* Ti3HfCN3 (I4mm): PBEsol lowest q = 0 optical phonon frequency ν_opt (minus sign if imaginary) 175.5 cm^-1, basal-plane ρe-ph at 300 K 15.54 μΩ-cm, phonon resistivity ρph parallel to c at T = 300 K 25.78 μΩ-cm, EPC constant λ 0.549, electron MFP at 300 K 5.071 nm
* SiGe9 (I-4m2): r²SCAN+rVV10 orientationally averaged effective hole mass (harmonic average) 0.083 mₑ